DFT results

wurtzite GaN [P63mc], Fe atom occupying a Ga lattice site complexed with a P atom occupying a N lattice site, charge -1, spin 2, about Cs symmetry, nucleus: Ga with 4 N at 1.90 to 1.96 Å, 3.27 Å from the atom with the most spin, mean of 2 alike / DD-PBE0 on HSE06 geometries (remark: the isotropic part lacks core polarization) / isotropic ⁶⁹Ga hyperfine coupling a 8.97 MHz / axial ⁶⁹Ga hyperfine coupling b (A∥ = a + 2b) 0.67 MHz